Nb3B3C (space group Cmcm), at the r2SCAN equilibrium geometry, lattice constants ordered c < a < b by r2SCAN + spin-orbit coupling → specific Sharvin conductance, (111) plane 0.504 ×10¹⁵ S/m²
SnAl5Ba5 (space group P-6m2), r2SCAN-relaxed structure by LAK → specific Sharvin conductance, (0001) plane 0.113 ×10¹⁵ S/m², specific Sharvin conductance, (10-10) plane 0.144 ×10¹⁵ S/m², specific Sharvin conductance, (11-20) plane 0.152 ×10¹⁵ S/m², specific Sharvin conductance, (10-11) plane 0.153 ×10¹⁵ S/m²
Hg2Sr (space group Imma), r²SCAN geometry, a < b < c setting by r²SCAN → specific Sharvin conductance, (111) plane 0.420 ×10¹⁵ S/m²
TaNi2Te2 (space group Pnma), r2SCAN structure, axes b < a < c by HSE06 (remark: without dispersion, so weakly bound layers or chains may lie too far apart) → specific Sharvin conductance, (111) plane 0.406 ×10¹⁵ S/m²
Cu2BaP4 (space group Fddd), r²SCAN geometry, a < b < c setting by HSE06 (remark: its Fermi surface is small, so slight doping could change this greatly) → specific Sharvin conductance, (111) plane 0.0245 ×10¹⁵ S/m²
Heusler GaHfNi2, r2SCAN-relaxed structure by r²SCAN → specific Sharvin conductance, (001) plane 0.667 ×10¹⁵ S/m², specific Sharvin conductance, (110) plane 0.733 ×10¹⁵ S/m², specific Sharvin conductance, (111) plane 0.781 ×10¹⁵ S/m²
CaLiGe2 (space group Pnma), r2SCAN-optimized geometry with lattice parameters b < a < c by r²SCAN → specific Sharvin conductance, (001) plane 0.188 ×10¹⁵ S/m², specific Sharvin conductance, (100) plane 0.206 ×10¹⁵ S/m², specific Sharvin conductance, (010) plane 0.336 ×10¹⁵ S/m², specific Sharvin conductance, (110) plane 0.334 ×10¹⁵ S/m², specific Sharvin conductance, (101) plane 0.195 ×10¹⁵ S/m², specific Sharvin conductance, (011) plane 0.326 ×10¹⁵ S/m²
ScCu2 (space group I4/mmm) by TASK (remark: not checked against measurements) → specific Sharvin conductance, (001) plane 0.454 ×10¹⁵ S/m², specific Sharvin conductance, (100) plane 0.517 ×10¹⁵ S/m², specific Sharvin conductance, (110) plane 0.558 ×10¹⁵ S/m², specific Sharvin conductance, (101) plane 0.522 ×10¹⁵ S/m², specific Sharvin conductance, (111) plane 0.553 ×10¹⁵ S/m², ⟨G/A⟩ in the ballistic limit, averaged over all plane normals 0.523 ×10¹⁵ S/m²